Calculated properties

Within r2SCAN meta-GGA, a Zn atom (bonded to 4 O; 3.65 Å from the defect) at an O vacancy holding two H (charge +2; as one H on metal and a hydroxyl; the missing O was bonded to 2 Ga and 1 Zn; nearest metals Ga at 1.7 Å, Ga at 1.9 Å, Zn at 2.3 Å, Zn at 2.7 Å and Ga at 3.4 Å) in amorphous gallium zinc oxide with an atomic Ga:Zn ratio of 1:1 (remark: such values missed their lab check; a learned potential made the glass) is found to have a C_Q(⁶⁷Zn) of 13.8 MHz and an asymmetry parameter of the nuclear quadrupole interaction of 0.57.

H2PO4⁻ attack on an In(OH)2(H2O)-OIn(OH)2(H2O) cluster representing In2O3 with In–O bond rupture in aqueous medium (3 additional explicit waters, etchant concentration 1 mol/L, via initial coordination of the entering group to the metal) was studied in ωB97M-V/SMD//B3LYP-D4 (remark: this method missed its lab check; includes the metal's uptake of water; the metal may hold too few waters; forms with a further bridge, which can be much lower, were left out), where its ΔG(separated reactants → reactant complex) at 25 °C equals -68.4 kJ mol⁻¹, its Gibbs free energy of the first transition state (In-O bond formation and H transfer) relative to the separated reactants at 25 °C equals -56.4 kJ mol⁻¹, its ΔG(INT) relative to isolated reactants (bond unbroken, new metal-bound group other than H₂O, T = 25 °C) equals -99.9 kJ mol⁻¹, its ΔG‡(TS2) with respect to the separated reactants for In–O bond scission at 25 °C equals -56.3 kJ mol⁻¹ and its ΔG of the product complex vs. separated reactants (25 °C) equals -65.2 kJ mol⁻¹.

The Fe_Zr defect in monoclinic ZrO2 (P2_1/c) (charge -2, spin 2, about C1 symmetry, nucleus: O with 2 Zr at 1.96 to 2.07 Å and 1 Fe at 2.09 Å, 2.09 Å from the atom with the most spin) was studied in r²SCAN on HSE06 geometries (remark: in a test radical the isotropic part was over 25% off the all-electron value), where its a_iso(¹⁷O) equals -11.9 MHz and its anisotropic ¹⁷O hyperfine coupling constant b (A∥ = a + 2b) equals -1.89 MHz.

Sr on Ga's site in wurtzite GaN (P63mc) (charge +1, spin 1, about Cs symmetry, nucleus: N with 4 Ga at 1.92 to 1.96 Å, 2.84 Å from the atom with the most spin, mean of 2 alike) was studied in r²SCAN on HSE06 geometries, where its e²Qq/h (¹⁴N) equals 0.29 MHz and its local spin population from Voronoi analysis equals 0.066 electrons.

the elementary step SiIN(CH3)2* + * → SiN(CH3)2* + I* on Mo5Si3(110) with Si termination was studied in harmonic transition-state theory on r²SCAN+rVV10//rev-vdW-DF2 (remark: the same calculation in rev-vdW-DF2 missed its lab check on barriers), where its log10 kf(200 °C) in s⁻¹ equals 10.7, its log10 kf(300 °C) in s⁻¹ equals 11.1, its log10 kf(400 °C) in s⁻¹ equals 11.4 and its log₁₀(k_−1/s⁻¹), reverse step, per site with θ = 1 for each reacting adsorbate, T = 300 °C equals 3.2.

The recoil ejection of Ge from the surface of H-covered Si0.5Ge0.5(100)(2×1) (two H per dimer, one on each atom) (outward normal recoil of Ge (3 Ge-Ge, 1 Ge-Si surface bonds, depth 2.66 Å below the top atom), cell area 1.22 nm², 0 K) was studied in r²SCAN+rVV10 on r²SCAN geometries (remark: not checked against measurements), where its energy to remove a neutral Ge atom to infinity without relaxation equals 7.96 eV.

Within PBEsol on r²SCAN+rVV10 geometries, (001)-oriented polar orthorhombic Hf0.5Zr0.5O2 (space group Pca2_1) between short-circuited (110)-oriented tungsten electrodes (8 cation planes thick, ordered alloy, bcc W strained to fit the film, abrupt single-domain model, polarization counted from cubic fluorite, with Sr in place of all the outermost cations and 1 O removed for each outermost cation at its top interface, polarized away from the top interface) (remark: the same calculation in HSE06 missed its lab check) is found to have a Φn (P pointing away from the interface) of 0.84 eV, an electron Schottky barrier height with polarization pointing toward the interface of 1.79 eV, a hole barrier height for polarization directed away from the interface of 3.21 eV and a hole Schottky barrier height with polarization pointing toward the interface of 2.26 eV.

The (Sr_Hf + Cu_i) complex in monoclinic HfO2 (charge +2, spin 1/2, about C1 symmetry, nucleus: Hf with 7 O at 2.01 to 2.45 Å, 2.04 Å from the atom with the most spin) was studied in r²SCAN on HSE06 geometries, where its local spin population from Voronoi analysis equals -0.014 electrons.

The (S_As + H_i) complex in zinc-blende GaAs (F-43m) (charge +1, spin 1/2, about C3v symmetry, nucleus: Ga with 1 H at 1.76 Å and 3 As at 2.42 Å, 3.36 Å from the atom with the most spin) was studied in DD-PBE0 on HSE06 geometries (remark: this charge is never the stable one), where its local spin population from Voronoi analysis equals 0.148 electrons.

MoOF4* → MoF4* + O* on Mo(110) precovered with 10.7 Si/nm² (simulation cell of 1.12 nm² in the surface plane) was studied in harmonic transition-state theory on optB88-vdW//rev-vdW-DF2 (remark: the same calculation in rev-vdW-DF2 missed its lab check on clean surfaces' barriers; the path may rise further; only an estimate, as no saddle converged; may be too fast, as any rise to the separated fragments isn't counted; further bonds break past the saddle), where its log10 kf(200 °C) in s⁻¹ equals 9.0, its log10 kf(300 °C) in s⁻¹ equals 9.5, its log10 kf(400 °C) in s⁻¹ equals 9.9 and its reactive sticking coefficient at 300 °C (log10) equals 0.0.

Co on Si's site in Si2N2O (Cmc21) (charge -1, spin 2, about C1 symmetry, nucleus: N with 2 Si at 1.68 Å and 1 Co at 1.88 Å, 1.88 Å from the atom with the most spin) was studied in r²SCAN on HSE06 geometries (remark: in a test radical the isotropic part was over 25% off the all-electron value), where its ¹⁴N isotropic hyperfine coupling constant equals 8.70 MHz and its ¹⁴N dipolar HFCC A_dip (A∥ = A_iso + 2A_dip) equals -1.63 MHz.

Within RPBE, Ag diffusion along the coincidence interface of Cu(111) with Ti(0001) (matched at 4:3 surface cells, rotated by 30°, Ti strained by -0.6% and -0.6%) (remark: the same calculation in r2SCAN missed its lab check; an idealized interface; may depend on the cell's width) is found to have an Ag interstitial(cy) migration barrier along [-101] of 0.78 eV and an Ag interstitial(cy) migration barrier along [1-21] of 0.78 eV.